formula; case; theory; remark; result
Hf0.5Zr0.5O2 (orthorhombic, (100) orientation) on Al2O3 (amorphous); "Zr atom (bonded to 6 O at 2.06 to 2.22 Å; 2.2 Å from the defect's centre; 1.4 Å into the orthorhombic Hf0.5Zr0.5O2 from the interface) at an O vacancy (charge 0; at the interface) in a stack"; HSE06 ΔSCF; "atoms' shifts narrowly missed their lab check; one small model of the interface; the alloy is an ordered stand-in"; Zr 3d core-level shift vs. the average line in pristine orthorhombic Hf0.5Zr0.5O2 -1.11 eV
a-ZrO2 on a-Al2O3; "Zr atom (bonded to 6 O at 2.01 to 2.15 Å; 2.2 Å from the defect's centre; 4.7 Å into the amorphous ZrO2 from the other interface) at an O vacancy (charge +2; 5.5 Å into the amorphous ZrO2 from the interface) in a stack"; PBEsol ΔSCF on HSE06 geometries; "atoms' shifts narrowly missed their lab check; one small model of the interface; includes a wider rearrangement of the stack"; "core-level shift (CLS) of Zr 3d from its mean binding energy inside the pristine (defect-free) amorphous ZrO2 -0.05 eV; Zr 3d initial-state shift with respect to the average binding energy in the interior of the amorphous ZrO2 without the defect -0.09 eV; final-state relaxation component of the zirconium 3d photoemission shift from the average line inside the amorphous ZrO2 before the defect is introduced 0.04 eV"
Hf0.5Zr0.5O2/SiO2 on Si(001); "Zr atom (bonded to 6 O at 2.04 to 2.32 Å; 2.3 Å from the defect's centre; 3.0 Å into the amorphous Hf0.5Zr0.5O2 from the SiO2/Hf0.5Zr0.5O2 interface nearest the channel's lower face) at an O vacancy (charge 0; 2.8 Å into the amorphous Hf0.5Zr0.5O2 from the SiO2/Hf0.5Zr0.5O2 interface nearest the channel's lower face) in a stack"; r2SCAN ΔSCF on HSE06 geometries; "atoms' shifts narrowly missed their lab check; one small model of the interface; without the defect, a final state kept from drawing electrons into an empty level; a final state kept from drawing electrons into an empty level"; Zr 3d binding energy shift with respect to the same atom without the defect -0.95 eV